DFT results

ωB97X-D3(BJ) run on the gas-phase protolysis Ir(CH2CHCH2)(CO)3 + N2H4 → Ir(NH2NH)(CO)3 + CH3CHCH2 finished: length of the reacting Ir–C bond in the first reactant = 2.13 Å, Mayer's bond order for the reacting iridium-carbon bond in the first-listed reactant = 1.79, Hirshfeld partial charge on the Ir atom of the first reactant = 0.07 e, H–N bond length (reacting bond, second reactant) = 1.02 Å, Mayer bond order of the reacting H-N bond in the second reactant = 0.99
ωB97X-D3(BJ) run on product-side complex on the gas-phase ligand-exchange pathway from Ir(CH₂CHCH₂)(CO)₃ + SiH₂Cl₂ to IrCl(CO)₃ + SiH₂ClCH₂CHCH₂, total electron spin 0 finished: Ir–C distance (bond broken in the reaction) = 2.14 Å, Ir-C Mayer bond order (bond broken by the reaction) = 1.28, Si–Cl distance (bond broken in the reaction) = 3.79 Å, Si-Cl Mayer bond order (bond broken by the reaction) = 0.00, Ir–Cl distance (bond formed in the reaction) = 2.38 Å, Ir-Cl MBO (bond formed on reaction) = 0.71
ωB97X-D3(BJ) run on the reactant complex of the gas-phase protolysis Ir(EtCp)(chd) + HCl → Ir(chd)Cl + EtCpH, singlet; EtCpH: 1-ethylcyclopentadiene, chd: 1,3-cyclohexadiene finished: Ir–C distance (bond broken in the reaction) = 2.19 Å, Ir-C Mayer bond order (bond broken by the reaction) = 2.10, H–Cl distance (bond broken in the reaction) = 1.30 Å, H-Cl Mayer bond order (bond broken by the reaction) = 0.90, Ir–Cl distance (bond formed in the reaction) = 3.84 Å, Ir-Cl MBO (bond formed on reaction) = 0.03
ωB97X-D3(BJ) run on transition state of the gas-phase silylation Ir(MeCp)(chd) + SiH4 → Ir(SiH3)(chd) + MeCpH, singlet path; MeCpH: 1-methylcyclopentadiene, chd: 1,3-cyclohexadiene finished: breaking Ir–C bond length = 2.10 Å, bond order (Mayer) of the Ir–C bond undergoing cleavage = 1.52, breaking H–Si bond length = 2.47 Å, bond order (Mayer) of the H–Si bond undergoing cleavage = 0.11, forming Ir–Si bond length = 2.37 Å, Ir–Si Mayer bond order (forming bond) = 0.85
ωB97X-D3(BJ) run on gaseous Ir(CNMe), name: (methyl isocyanide)iridium finished: Ir–C interatomic distance (central atom to ligand) = 1.805 Å
ωB97X-D3(BJ) run on the reactant complex of the gas-phase ligand exchange Ir(CH2CHCH2)(CO)3 + Al(CH3)3 → Ir(CH3)(CO)3 + Al(CH2CHCH2)(CH3)2, singlet finished: Ir–C distance (bond broken in the reaction) = 2.16 Å, Ir-C Mayer bond order (bond broken by the reaction) = 1.81, Al–C distance (bond broken in the reaction) = 1.98 Å, Al-C Mayer bond order (bond broken by the reaction) = 1.08, Ir–C distance (bond formed in the reaction) = 3.82 Å, Ir-C MBO (bond formed on reaction) = 0.00
ωB97X-D3(BJ) run on gaseous Ir(CO)2, name: dicarbonyliridium finished: Ir–C interatomic distance (central atom to ligand) = 1.927 Å, θ_C-Ir-C = 180 degrees
ωB97X-D3(BJ) run on homogeneous gas reaction in which IrF₆ and Al(CH₃)₃ swap ligands to yield Ir(CH₃)F₅ and Al(CH₃)₂F finished: length of the newly formed Ir–C bond in the first product = 2.06 Å, Mayer bond order of the new Ir-C bond in the first product = 0.98, Hirshfeld charge of Ir in the first product = 0.80 e, Al-F bond length in the second product (bond formed by the reaction) = 1.67 Å, Mayer bond order of the second product's new aluminum–fluorine bond = 1.06, q(Al) (Hirshfeld, second product) = 0.65 e
ωB97X-D3(BJ) run on gaseous Ir(CO)(PF3)⁻, singlet, anion of: carbonyl(trifluorophosphine)iridium finished: r(Ir-C) = 1.829 Å, r(Ir-P) = 2.089 Å, C–Ir–P interatomic angle = 124 degrees
ωB97X-D3(BJ) run on homogeneous gas reaction in which Ir(CH₂CHCH₂)(CO)₃ and Si₂H₆ swap ligands to yield IrH(CO)₃ and CH₂CHCH₂SiH₂SiH₃ finished: length of the reacting Ir–C bond in the first reactant = 2.13 Å, Mayer's bond order for the reacting iridium-carbon bond in the first-listed reactant = 1.79, Hirshfeld partial charge on the Ir atom of the first reactant = 0.07 e, Si–H bond length (reacting bond, second reactant) = 1.49 Å, Mayer bond order of the reacting Si-H bond in the second reactant = 0.95, net atomic charge of the reacting Si in reactant 2 by Hirshfeld partitioning = 0.2 e
ωB97X-D3(BJ) run on reactant complex of the gas-phase ligand exchange Ir(MeCp)(chd) + Al(CH3)3 → Ir(CH3)(chd) + Al(MeCp)(CH3)2, singlet; chd: 1,3-cyclohexadiene finished: Ir–C distance (bond broken in the reaction) = 2.20 Å, Ir-C Mayer bond order (bond broken by the reaction) = 2.10, Al–C distance (bond broken in the reaction) = 1.98 Å, Al-C Mayer bond order (bond broken by the reaction) = 1.07, Ir–C distance (bond formed in the reaction) = 3.80 Å, Ir-C MBO (bond formed on reaction) = 0.00
ωB97X-D3(BJ) run on gas-phase TS for protolytic formation of Ir(NH₂NH)(CO)₃ from Ir(CH₂CHCH₂)(CO)₃ and N₂H₄ with release of CH₃CHCH₂, singlet PES finished: breaking Ir–C bond length = 2.33 Å, bond order (Mayer) of the Ir–C bond undergoing cleavage = 0.61, breaking H–N bond length = 1.35 Å, bond order (Mayer) of the H–N bond undergoing cleavage = 0.38, forming Ir–N bond length = 2.07 Å, Ir–N Mayer bond order (forming bond) = 0.60